Simulation summary

[r2SCAN+rVV10//rev-vdW-DF2] WOCl4 adsorbed on Si-terminated tetragonal WSi2(112) precovered with 14.5 Si per nm², 1.24 nm² cell (remark: the same calculation in rev-vdW-DF2 missed its lab check on clean surfaces; the surface itself rearranges; the layer rearranges into a lower form than its reference; the search may have missed a lower arrangement of the layer): chemisorption or physisorption energy (negative if bound) = -2.23 eV
[rev-vdW-DF2] hydroxylated α-cristobalite SiO₂(101) (single silanols, 4.9 OH/nm²), band of the skeletal bend at C bonded to three C and Hf (3 modes per cell) at the reacting site after the step O-H* + Hf(MeCp)2Me(OMe) → O-Hf(MeCp)2(OMe)* + CH4, cell area 1.6 nm² (remark: such values missed their lab check in r2SCAN+rVV10; the product may have lower forms): intensity-weighted band centre (harmonic) = 611 1/cm